1. Sr4PbTe3Se2 (Cm, #8): r²SCAN+rVV10 (remark: doubtful: it includes the strain energy of another functional's geometry) mixing enthalpy with respect to I4/m Sr4PbSe5 and I4/m Sr4PbTe5 19.47 meV atom⁻¹